Computed values

(101)-oriented alpha-cristobalite SiO₂ with 4.9 Q3 Si-OH surface sites per nm², band of the antisymmetric C-H stretch of CH3 bonded to N (the higher in wavenumber of 2 such; 3 modes per cell) at the reacting site after the step O-H* + HfCp(NMe2)3 → O-Hf(C5H5)(NMe2)2* + HNMe2, lateral cell size 1.6 nm²
functional: rev-vdW-DF2
remark: such values missed their lab check in r2SCAN+rVV10; the product may have lower forms
harmonic wavenumber (intensity-weighted mean): 3018 cm-1

Si(100)-(2×1), with one H on each dimer atom, band of the symmetric C-H stretch of CH3 bonded to C (one mode per cell) at the reacting site after the step Si-H* + Si(nPr)Cl3 → Si-Si(nPr)Cl2* + HCl, 1.2 nm² cell
functional: r2SCAN+rVV10
remark: the product may have lower forms
harmonic wavenumber: 3013 cm-1
anharmonic wavenumber (Morse estimate): 2883 cm-1
harmonic wavenumber with D in place of H: 2164 cm-1